Computed values

Q: What does transition-state theory on RPBE give for a single Cu adatom on Co(0001) with Bi in a quarter of its top layer (remark: not checked against measurements; the adatom is metastable, as it's lower once it enters or rearranges the surface; the added element's arrangement is assumed; the prefactor is assumed, and may be tenfold off)?
A: The Γex per path for adatom exchange with a surface atom at 25 °C is 9.8 s⁻¹, the Γex per path for adatom exchange with a surface atom at 100 °C is 1800 s⁻¹, the Γex per path for adatom exchange with a surface atom at 250 °C is 710000 s⁻¹ and the Γex per path for adatom exchange with a surface atom at 400 °C is 1.9e+07 s⁻¹.

Q: What does transition-state theory on r²SCAN+rVV10 give for a single W adatom on the Cu_0.75Mn_0.25 top layer of Cu(100) (remark: not checked against measurements; the adatom is metastable, as it's lower once it enters or rearranges the surface; functionals disagree on its spin; the added element's arrangement is assumed; the prefactor is assumed, and may be tenfold off)?
A: The Γex per path for adatom exchange with a surface atom at 25 °C is 410 s⁻¹, the Γex per path for adatom exchange with a surface atom at 100 °C is 58000 s⁻¹, the Γex per path for adatom exchange with a surface atom at 250 °C is 1.7e+07 s⁻¹ and the Γex per path for adatom exchange with a surface atom at 400 °C is 4.4e+08 s⁻¹.

Q: What does transition-state theory on PBEsol with r²SCAN+rVV10's prefactor give for an isolated Ir adatom on Ir(111) with 0.25 ML of Mg substituted into the surface layer (remark: not checked against measurements; the added element's arrangement is assumed; the prefactor is assumed, and may be tenfold off)?
A: The Γex per path for adatom exchange with a surface atom at 25 °C is 2.3e-08 s⁻¹, the Γex per path for adatom exchange with a surface atom at 100 °C is 0.00024 s⁻¹, the Γex per path for adatom exchange with a surface atom at 250 °C is 9.3 s⁻¹ and the Γex per path for adatom exchange with a surface atom at 400 °C is 3200 s⁻¹.

Task: estimate the transition-state theory on PBEsol with r²SCAN+rVV10's prefactor result for an isolated Mo adatom on Mo(110) with 0.25 ML of Ge substituted into the surface layer (remark: not checked against measurements; the added element's arrangement is assumed; the prefactor is assumed, and may be tenfold off).
Answer: Γex per path for adatom exchange with a surface atom at 25 °C 2000 s⁻¹, Γex per path for adatom exchange with a surface atom at 100 °C 120000 s⁻¹, Γex per path for adatom exchange with a surface atom at 250 °C 1.4e+07 s⁻¹ and Γex per path for adatom exchange with a surface atom at 400 °C 1.9e+08 s⁻¹

Q: What does transition-state theory on r²SCAN+rVV10 with PBEsol's prefactor give for a single Mo adatom on the Ru_0.75Pb_0.25 top layer of Ru(0001) (remark: not checked against measurements; the adatom is metastable, as it's lower once it enters or rearranges the surface; the program warned about an electronic state; the slab's magnetism may be an artefact; the added element's arrangement is assumed; the prefactor is assumed, and may be tenfold off)?
A: The Γex per path for adatom exchange with a surface atom at 25 °C is 4.5e-14 s⁻¹, the Γex per path for adatom exchange with a surface atom at 100 °C is 7.4e-09 s⁻¹, the Γex per path for adatom exchange with a surface atom at 250 °C is 0.0065 s⁻¹ and the Γex per path for adatom exchange with a surface atom at 400 °C is 13 s⁻¹.

Task: estimate the transition-state theory on PBEsol with r²SCAN+rVV10's prefactor result for a single Mo adatom on the W_0.75Ge_0.25 top layer of W(110) (remark: not checked against measurements; the adatom is metastable, as it's lower once it enters or rearranges the surface; the added element's arrangement is assumed; the prefactor is assumed, and may be tenfold off).
Answer: Γex per path for adatom exchange with a surface atom at 25 °C 1.4e+07 s⁻¹, Γex per path for adatom exchange with a surface atom at 100 °C 1.5e+08 s⁻¹, Γex per path for adatom exchange with a surface atom at 250 °C 2.2e+09 s⁻¹ and Γex per path for adatom exchange with a surface atom at 400 °C 1e+10 s⁻¹

Q: What does transition-state theory on RPBE with r²SCAN+rVV10's prefactor give for an Rh adatom on Rh(100) (remark: the same calculation in r2SCAN+rVV10 missed its lab check on barriers; the prefactor is assumed, and may be tenfold off)?
A: The Γex per path for adatom exchange with a surface atom at 25 °C is 1.3e-06 s⁻¹, the Γex per path for adatom exchange with a surface atom at 100 °C is 0.0061 s⁻¹, the Γex per path for adatom exchange with a surface atom at 250 °C is 96 s⁻¹ and the Γex per path for adatom exchange with a surface atom at 400 °C is 20000 s⁻¹.

Q: What does transition-state theory on PBEsol with r²SCAN+rVV10's prefactor give for an isolated Al adatom on Al(111) with 0.25 ML of In substituted into the surface layer (remark: not checked against measurements; the added element's arrangement is assumed; the prefactor is assumed, and may be tenfold off)?
A: The Γex per path for adatom exchange with a surface atom at 25 °C is 1300 s⁻¹, the Γex per path for adatom exchange with a surface atom at 100 °C is 94000 s⁻¹, the Γex per path for adatom exchange with a surface atom at 250 °C is 1.2e+07 s⁻¹ and the Γex per path for adatom exchange with a surface atom at 400 °C is 1.9e+08 s⁻¹.

Q: What does transition-state theory on RPBE with r²SCAN+rVV10's prefactor give for a single Ru adatom on the Ta_0.75Ag_0.25 top layer of Ta(110) (remark: not checked against measurements; the added element's arrangement is assumed; the prefactor is assumed, and may be tenfold off)?
A: The Γex per path for adatom exchange with a surface atom at 25 °C is 2.1e-11 s⁻¹, the Γex per path for adatom exchange with a surface atom at 100 °C is 9.2e-07 s⁻¹, the Γex per path for adatom exchange with a surface atom at 250 °C is 0.18 s⁻¹ and the Γex per path for adatom exchange with a surface atom at 400 °C is 160 s⁻¹.